DFT results

- KMnO6WY (P21, #4): DFT-r2SCAN formation enthalpy -2.69 eV/atom